First-principles data

Formula  Case  Theory  Remark  Impurity segregation energy with respect to a substitutional lattice site in bulk NiAl (negative if bound) [eV]
Ta in place of Ni at the Σ = 9 (221) symmetric tilt grain boundary (tilt axis [1-10]) in CsCl-type NiAl  substituting for Ni 2.7 Å from the boundary plane, one solute atom per 0.74 nm²  r²SCAN  not checked against measurements  -0.35